Computed values

## am-InGaZnO4, O atom (of a hydroxyl; neighbours Zn at 2.00 Å (which has 5 O), Zn at 2.07 Å (4 O), In at 2.16 Å (6 O); H at 0.994 Å; 0.99 Å from the defect) at interstitial H (charge +1; as a hydroxyl; nearest metals Zn at 2.3 Å, Zn at 2.4 Å, Zn at 2.5 Å, In at 2.5 Å and In at 2.7 Å)
HSE06 ΔSCF on r²SCAN geometries results
remark: a learned potential made the glass; without the cell's charged background, about 0.2 eV higher per unit of positive charge
XPS chemical shift ΔEb of the O 1s level relative to its mean in the defect-free film: 1.12 eV

## α-quartz silicon(IV) oxide, O_i-H_i complex, charge -1, atom: O with 2 Si at 1.58 to 1.72 Å, part of the defect
HSE06 ΔSCF on r²SCAN geometries results
remark: such values missed their lab check
O 1s binding energy shift with respect to the pristine bulk: -2.65 eV

## Al2O3 on GaN(0001), O atom (bonded to 3 Al at 1.70 to 1.88 Å; 5.0 Å from the defect's centre; 5.1 Å into the amorphous Al2O3 from the interface at the Ga face (0001) of GaN) at an O vacancy (charge 0; 3.6 Å into the amorphous Al2O3 from the interface at the Ga face (0001) of GaN) in a stack
HSE06 ΔSCF results
remark: atoms' shifts narrowly missed their lab check; one small model of the interface; the glass has partly ordered
O 1s chemical shift from the average binding energy in the bulk-like region of the amorphous Al2O3 in the absence of the defect: -0.78 eV

## amorphous 3:1:1 indium-gallium-zinc oxide, O atom (neighbours Zn at 1.93 Å (which has 4 O), Zn at 1.94 Å (4 O), Zn at 1.96 Å (4 O), In at 2.09 Å (5 O); 2.98 Å from the defect) at an O vacancy (charge +2; the missing O was bonded to 2 In and 2 Zn; nearest metals Zn at 2.2 Å, Zn at 2.7 Å, In at 2.9 Å, Ga at 3.1 Å and Ga at 3.1 Å)
HSE06 ΔSCF on r²SCAN geometries results
remark: not checked against measurements; a learned potential made the glass; without the cell's charged background, about 0.2 eV higher per unit of positive charge
XPS chemical shift ΔEb of the O 1s level relative to its mean in the defect-free film: 0.39 eV

## bare monoclinic HfO2(001), O atom (in C5H7O2; bonded to C, and to 2 Hf of the surface) of reacted acetylacetone (enol) (split into C5H7O2 (on Hf) and H (on O)), coverage 0.95 per nm²
HSE06 ΔSCF on r²SCAN+rVV10 geometries results
remark: not checked against measurements; the surface is metastable, as it has a lower form; other products may be lower
ΔEB(O 1s) vs. C-bound O in Hacac(g): 1.05 eV

## bare NiSi(010), in the setting Pnma, whose b is the shortest axis, O atom (in CO; bonded to C) of reacted Ni(CO)4 (split into C3NiO3 (on Ni and Si) and CO (on Ni)), coverage 0.89 per nm²
RPBE ΔSCF on r²SCAN+rVV10 geometries results
remark: not checked against measurements; the thin slab distorts; the surface is metastable, as it has a lower form; other products may be lower
O 1s core-electron binding energy shift (ΔCEBE) relative to O bound to C in an isolated Ni(CO)4 molecule once the adsorbate-free substrate's work function is added: -2.83 eV

## Si(100)-(2×1) with every dimer capped by one OH and one H, the OH groups aligned on one side of the row, O atom (in C3H7O; bonded to C, and to Si of the surface) of reacted acetone (turned into C3H7O (with H from the slab, on Si)), surface concentration Γ = 0.85 nm⁻²
r²SCAN ΔSCF on r²SCAN+rVV10 geometries results
remark: not checked against measurements; other products may be lower
core-level O 1s binding-energy shift (relative to O bonded to C in gaseous acetone): -1.97 eV
initial-state part of the O 1s shift (relative to O bonded to C in gaseous acetone): 0.38 eV
final-state (screening) part of the O 1s shift (relative to O bonded to C in gaseous acetone): -2.35 eV